Calculated properties

According to r2SCAN+rVV10, a free-standing (001) film of 6 cation layers cut from polar orthorhombic (Pca21) HfO2 (polar axis c, with 1 × (F⁻ added on the positive face and H⁺ added on the negative face) per 26 Å² cell) (remark: not checked against measurements) has a surface stress σ$_s$ parallel to the 5.01 Å side of the cell (+ tensile, − compressive) of 1.71 N/m, a surface stress perpendicular to the 5.01 Å cell edge (tensile positive) of -0.91 N/m and a magnitude of the surface stress f$_{xy}$ (x along the 5.01 Å cell edge) of 2.42 N/m.